Computed values

rev-vdW-DF2 run on boron interstitial in the subsurface region of Ru(10-10), areal boron concentration 1.4 nm⁻², lowest-energy configuration with the atom in the first 2.15 Å below the surface (remark: a host atom moved far off its site) finished: B vib. freq. (fixed host, min. of 3 modes) = 373 1/cm, middle of the three vibrational frequencies of B (host atoms fixed) = 386 1/cm, highest of the three vibrational frequencies of B (host atoms fixed) = 650 1/cm
rev-vdW-DF2 run on atomic boron adsorbed on the Al–Co-terminated (110) surface of CoAl, most favorable site, 1.5 B atoms nm⁻² finished: B vib. freq. (fixed host, min. of 3 modes) = 377 1/cm, middle of the three vibrational frequencies of B (host atoms fixed) = 561 1/cm, highest of the three vibrational frequencies of B (host atoms fixed) = 604 1/cm